compound & space group & system & method & remark & result \\
\hline
clean Si(111) 2×2 surface with Si adatoms & - & reaction GeH3CH3(g) → GeH2CH3* + H* (dissociative adsorption; GeH2CH3 goes to the Si rest atom and H to the Si adatom) at an adatom and the nearest rest atom (bare Si and bare Si), 1.54 nm² supercell & r²SCAN+rVV10 & - & formed Ge-Si bond length in the final state (FS) 2.39 Å; formed H-Si bond length in the final state (FS) 1.50 Å \\
the reaction Ni(acac)2* → Ni(CH3C(O)CHC(CH2)O)(acac)* + H* on Ni/Si-terminated NiSi(111) precovered with 2.6 N(CH3)2 per nm² & - & 1.54 nm² cell, acac: acetylacetonate & harmonic transition-state theory on rev-vdW-DF2 & this method missed its lab check on clean surfaces' barriers; the layer rearranges into a higher form than its reference, and a lower one may exist; an adsorbed state may be short-lived; a lower path, on which other bonds change too, may exist; only an estimate, as no saddle converged; may be too fast, as any rise to the separated fragments isn't counted & 200 °C forward rate constant, log10(k/s⁻¹) -1.1; 300 °C forward rate constant, log10(k/s⁻¹) 1.4; 400 °C forward rate constant, log10(k/s⁻¹) 3.2 \\
the transition state for diffusion of O into the Co/Si-terminated CoSi(100) surface & - & the most weakly bound atom of an adsorbed layer of 10.3 O atoms/nm² (8 per cell), with the others left on the surface, between its most stable site on the surface and that up to 2.15 Å deep & rev-vdW-DF2 & the highest saddle may be that of a move along the surface; the saddle leads to a state with another adatom moved & perpendicular height of oxygen measured from the outermost atoms of the clean surface 0.52 Å; shortest O–Si distance 1.78 Å; shortest O–Co distance 2.02 Å; distance from O to its nearest O neighbor in the adlayer 2.36 Å; Bader charge on O -1.48 e \\
Ca-doped wurtzite GaN with 18.8% cation substitution and compensating N vacancies on 6.25% of N sites & - & zero stress, one Ga$_{39}$Ca$_{9}$N$_{45}$ special quasirandom structure (SQS), single-domain & PBEsol & not checked against measurements; the gap is narrow, which makes responses unsure & elastic constant C$_{11}$ 221 GPa; elastic constant C$_{12}$ 99 GPa; elastic constant C$_{13}$ 80 GPa; elastic constant C$_{33}$ 225 GPa; elastic constant C$_{44}$ 60 GPa \\
TaCl$_{5}$ on pristine cubic (bixbyite) In$_{2}$O$_{3}$(111) & - & 0.56 intact molecules per nm² & ωB97M-V//r²SCAN+rVV10 & not checked against measurements; partly dissociated, with a bond stretched by over 18%; at best metastable, as a reacted form is lower in r2SCAN+rVV10 & adsorption energy, negative when adsorption is favourable -3.29 eV \\
cubic Y2O3 & Ia-3 & Ni on Y's site, on the Y site with 6 O neighbours at a mean 2.28 Å, net spin 2 μB at charge -1 and 1 μB at charge -2, in a metastable form at charge -2 & r2SCAN & one vibration describes it poorly; the host also self-traps holes; such values missed their lab check & FWHM at 0 K of the luminescence from hole capture by a centre of charge -2 0.45 eV \\
the reaction SiF2CH3* → SiFCH3* + F* on Si/Ti-terminated Ti5Si3(0001) & - & - & harmonic transition-state theory on r²SCAN+rVV10//rev-vdW-DF2 & the same calculation in rev-vdW-DF2 missed its lab check on barriers; run without spin, with rev-vdW-DF2's change with spin added; the program warned about an electronic state & 200 °C forward rate constant, log10(k/s⁻¹) -0.1; 300 °C forward rate constant, log10(k/s⁻¹) 2.1; 400 °C forward rate constant, log10(k/s⁻¹) 3.7; log10 of the site-normalized backward rate constant in s⁻¹ at unit coverages, 300 °C -3.8 \\
4H-silicon carbide & P6$_{3}$mc, hexagonal & Mg atom occupying a Si lattice site paired with a native C interstitial, Si(k) site, total magnetization 1 μ_B (q = -1) and 0 μ_B (q = -2) & HISS & - & ΔQ in the one-dimensional configuration coordinate diagram (-1/-2) 0.88 amu^½ Å; ΔR$_{max}$ between charge states -1 and -2 0.08 Å \\